Calculated properties

When a (11-20)-oriented Co2NiAl surface (R3m) (3.8 Å thick film) is calculated with MEAM (force field), the E_surf is 1.72 J/m². We ran r2SCAN meta-GGA on a neutral Pt-on-Zr antisite in ZrVPt6 (P4/mmm) (32-atom cell, from the pure elements) and found that its ΔEf is 4.30 eV.